Simulation summary

* the gas-phase dissociation V(OiPr)2⁺ → V(OiPr)⁺ + OiPr: ωB97M-V//ωB97X-D3(BJ) (remark: not checked against measurements) dissociation energy at 0 K 4.21 eV
* IGZO (InGaZnO4) (P2/m, no. 10), N-Ga pair (NO–GaZn), Ga and Zn ordered in rows, charge +1, spin 1/2, on the O site with 2 Ga and 2 Zn at a mean 2.03 Å, about Cs symmetry: r²SCAN on HSE06 geometries total net spin on gallium atoms -0.03 electrons, total net spin on indium atoms 0.00 electrons, total net spin on nitrogen atoms 0.82 electrons, total net spin on oxygen atoms 0.18 electrons, total net spin on zinc atoms 0.02 electrons
* t-Hf0.5Zr0.5O2:Sc (P42/nmc) with 12.5% Sc on the cation sublattice and 3.12% charge-compensating V_O on the O sublattice, clamped to the polar phase's (001) plane at 0% biaxial strain, in its own lowest orientation, one quasi-random Hf14Zr14Sc4O62 cell: DFT-LDA (remark: not checked against measurements) min(a_pc, b_pc, c_pc) 5.000 Å, intermediate pseudocubic lattice parameter 5.006 Å, largest pseudocubic lattice parameter 5.142 Å
* CHCHCH* on Ni/Si-terminated NiSi(111) with Si* preadsorbed at 13.0 nm⁻², 1.16 nm² cell: r²SCAN+rVV10//rev-vdW-DF2 (remark: the same calculation in rev-vdW-DF2 missed its lab check on clean surfaces) formation energy referenced to gas-phase CH4 and H2 3.10 eV, ΔE_ads relative to the clean surface (positive = weaker adsorption) 0.48 eV
* amorphous Si3N4 with 4.3 NH2 and 4.3 NH per nm², reaction [CH3O3S]* + HfCp(NMe2)3 → NMe2* + [CH3O3S]Hf(C5H5)(NMe2)2 (HfCp(NMe2)3 = (cyclopentadienyl)tris(dimethylamido)hafnium) at a full inhibitor layer of methanesulfonic acid (bound by MeSO3H + NH2* → CH3SO3* + NH3; 3.4 per nm²), less one molecule per cell,, 1.16 nm² cell: ωB97M-V//r²SCAN+rVV10 (remark: not checked against measurements; its edge-sharing tetrahedra may be unusually reactive; one patch of a glass that a learned potential made; the slab has a lower form) adsorbed-product state energy with respect to the isolated reactants -1.25 eV, E(separated products) − E(separated reactants) -0.50 eV
* non-crystalline In–Ga–Zn oxide with [In]:[Ga]:[Zn] = 1:1:2, O atom (bonded to 1 Ga and 2 Zn; 2.77 Å from the defect) at an O vacancy (charge 0; the missing O was bonded to 1 In and 3 Zn; nearest metals In at 1.6 Å, Zn at 1.8 Å, Zn at 2.3 Å, Zn at 2.4 Å and Ga at 3.6 Å): DFT (r2SCAN) (remark: not checked against measurements; a learned potential made the glass; with the core hole its sign may differ) O 1s binding energy shift without final-state effects, relative to the O average in the defect-free film -0.16 eV, defect-induced initial-state shift in the O 1s binding energy of the same atom 0.19 eV
* vacant S site near the amorphous Al2O3/monolayer MoS2 interface, 1.5 Å into the monolayer MoS2 from interface 1, total charge +1, reaction: H in the S vacancy → the vacancy + H on a nearby anion: r²SCAN+rVV10 + harmonic transition-state theory (remark: one path at one site in one model; only H's modes are counted; no tunnelling; not checked against measurements) forward H/D kinetic isotope effect at 125 °C 1.0, forward H/D kinetic isotope effect at 400 °C 1.2, kinetic isotope effect on the reverse rate constant, k_H/k_D, at 125 °C 3.4, kinetic isotope effect on the reverse rate constant, k_H/k_D, at 400 °C 2.2
* hexagonal wurtzite GaN having Zn on 6.25% of its cation sites and compensating vacancies on 2.08% of its N sites, stress-free, one quasi-random Ga45Zn3N47 cell: DFT-LDA (remark: not checked against measurements) clamped static relative permittivity perpendicular to the c axis 10.07, clamped static relative permittivity along the c axis 10.91
* strontium- and zirconium-codoped wurtzite AlN, with 4.17% and 4.17% of cation sites occupied, respectively, stress-free, one quasi-random Al44Sr2Zr2N48 cell, single domain: r²SCAN+rVV10 clamped-ion term e33^(0) -0.47 C m⁻², e33 (internal-strain contribution) 2.15 C m⁻², clamped-ion C33 436 GPa
* Cl2 on defective single-layer MoS2 (unsupported), with 1 in 16 S sites of the top S layer vacant, coverage 0.72 per nm², reacted: split into Cl (unbound) and Cl (on Mo), 1 Cl-Cl bond opened: rev-vdW-DF2//r²SCAN+rVV10 (remark: not checked against measurements; other products may be lower) reactive adsorption energy relative to the gas-phase molecule (negative = exothermic) -2.37 eV
* gaseous GaH2(OEt), name: ethoxodihydridogallium: CCSD(T)//ωB97X-D3(BJ) (remark: not checked against measurements) VIE 10.18 eV, adiabatic ionization energy 9.40 eV, adiabatic electron affinity EA_ad 0.25 eV, vertical detachment energy (VDE) of the anion 1.11 eV
* SiF3-OB(OH)2 + H3PO4 reaction in water (Si–O cleavage, borosilicate glass cluster model), 3 further explicit waters, etchant at 1 mol/L, associative path: ωB97M-V/SMD//B3LYP-D4 (remark: this method missed its lab check) electronic energy of the reactant complex relative to the isolated reactants -35.1 kJ mol⁻¹, ΔE_elec of TS1 (Si-O formation) vs. separated reactants -41.6 kJ mol⁻¹, electronic energy of adduct IM1 with respect to the separated reactants -58.7 kJ mol⁻¹, electronic energy of the second transition state relative to the separated reactants (Si-O forms and H transfer) -40.9 kJ/mol, electronic energy change on forming the second intermediate (an adduct) from the isolated reactants -69.6 kJ mol⁻¹, electronic energy of the hydrogen-transfer transition state (TS3) referenced to the infinitely separated reactants -59.6 kJ mol⁻¹
* SiHBr3* → SiHBr2* + Br* on Si-terminated TiSi(210) (b < c < a): optB88-vdW//rev-vdW-DF2 (remark: not checked against measurements) Δ_rE for separately adsorbed species -0.78 eV
* hydroxylated monoclinic ZrO2(-111) with 4.5 bridging OH nm⁻², reaction [C6H5N]H* + HfCl4 → [C6H5N]HfCl3* + HCl at a full inhibitor layer of aniline (bound by aniline + OH* → C6H6N* + H2O; 2.3 per nm²), 1.33 nm² cell, gas at 10 Pa: transition-state theory on ωB97M-V//r²SCAN+rVV10 (remark: not checked against measurements; a higher saddle may lie on the way; from a constrained structure, not a true saddle; the true top may be higher; with estimated vibrations) log10 of the forward rate constant from the adsorbed state (s⁻¹) at 250 °C -1.1
* strontium- and germanium-codoped wurtzite GaN, with 16.7% and 16.7% of cation sites occupied, respectively, stress-free, one quasi-random Ga32Sr8Ge8N48 cell, single domain: DFT-LDA (remark: not checked against measurements; linear only in small strains) elastic constant C11 254 GPa, elastic constant C12 115 GPa, elastic constant C13 89 GPa, elastic constant C33 262 GPa, elastic constant C44 66 GPa
* gallium nitride (GaN) (P6_3mc, no. 186), wurtzite structure, in shear on (11-22) along [11-2-3], other stresses relaxed: DFT (r2SCAN) shear stress (true) at 1.4% applied shear strain 1.77 GPa, shear stress (true) at 3.5% applied shear strain 4.45 GPa, shear stress (true) at 7% applied shear strain 9.00 GPa, shear stress (true) at 10.5% applied shear strain 13.2 GPa, shear stress (true) at 14% applied shear strain 16.8 GPa, shear stress (true) at 17.5% applied shear strain 19.8 GPa
* (110)-oriented Mo with a (2×1) superstructure of O in threefold hollows (one O per two surface Mo atoms), reaction aniline → NHPh* + H* (by N-H scission, with the H going to the surface's O), 1.12 nm² cell, gas at 10 Pa: transition-state theory on r²SCAN+rVV10 (remark: this method missed its lab check on sticking probabilities; with estimated vibrations) log10 of the pre-exponential factor for the reaction from the adsorbed state in s⁻¹ at 250 °C 12.7, log10 of the forward rate constant from the adsorbed state (s⁻¹) at 250 °C 6.0
* non-crystalline In–Ga–Zn oxide with [In]:[Ga]:[Zn] = 4:2:3, In atom (bonded to 6 O at 2.04 to 2.29 Å), defect-free, quenched sample 4: r²SCAN with semicore states (remark: such values missed their lab check, which had only other elements; a learned potential made the glass) ¹¹⁵In quadrupolar coupling constant C_Q -303 MHz
* gas-phase ion-pair formation e⁻ + CoCl2(NMe3) → CoCl2⁻ + NMe3⁺ + e⁻: r²SCAN-D4//ωB97X-D3(BJ) (remark: not checked against measurements) 0 K thermochemical threshold energy 6.27 eV
* amorphous In-Ga oxide (In:Ga = 1:1), O atom (bonded to 3 In and 1 Ga; 2.90 Å from the defect) at interstitial H (charge -1; as H on metal; nearest metals In at 1.8 Å, Ga at 2.7 Å, In at 2.8 Å, Ga at 2.9 Å and Ga at 3.1 Å): DFT (r2SCAN) (remark: such values missed their lab check; a learned potential made the glass; usually not the lowest form at this charge) C_Q(¹⁷O) -2.42 MHz, EFG asymmetry parameter η 0.13
* initially bare W(110), after adsorbing 28.3 F per nm², removal of one surface atom as WF6(g), 0.85 nm² cell: RPBE//r²SCAN+rVV10 (remark: not checked against measurements; a rebuilt layer, which a real surface needn't reach; an upper bound) ΔE_rem (minimum over sites found, any ligands supplied by the surface) -1.15 eV
* amorphous In-Ga-Zn oxide (In:Ga:Zn = 1:2:1), Zn atom (neighbours O at 1.91, 1.91 and 1.92 Å; nearest metal Zn at 3.08 Å; 2.05 Å from the defect) at an O vacancy (charge +1; the missing O was bonded to 2 In, 1 Ga and 1 Zn; nearest metals Zn at 2.1 Å, In at 2.2 Å, In at 2.3 Å, Ga at 2.5 Å and In at 3.3 Å): DFT (r2SCAN) (remark: a learned potential made the glass; this form is never the stable one in HSE06) atomic s spin population ρ_s in the PAW sphere 0.029 electrons, p-orbital spin population in the atom's PAW sphere 0.034 electrons, atomic d spin population ρ_d within the PAW radius 0.010 electrons
* Rh (Fm-3m), Cu on Rh's site next to a vacancy of Rh, in the lowest form on its migration path: DFT (r2SCAN) (remark: a rival form or path lies close; the same calculation in PBEsol missed its lab check) lowest principal value of the force dipole tensor (positive when it dilates the crystal) -11.5 eV, middle principal value of the elastic dipole tensor P_ij (positive = expands the crystal) -11.0 eV, largest eigenvalue of the defect force-dipole tensor (positive when the defect expands the lattice) -10.3 eV
* alpha-alumina (R-3c, no. 167), interstitial Ru (Ru_i), in the lowest form on its migration path: DFT (PBEsol) (remark: a rival form or path lies close; the supercell may bias an open shell's anisotropy; not checked against measurements) lowest diagonal component of the elastic dipole tensor in its principal axes, for charge state +1 and a Fermi level at the valence band edge (positive if it swells the crystal) 17.7 eV, middle of the three eigenvalues of the elastic dipole P, charge state q = +1, Fermi level pinned at the VBM, P > 0 for expansion 19.7 eV, P_max(q = +1, E_F = E_VBM), largest eigenvalue of the elastic dipole tensor (positive = expansion) 34.6 eV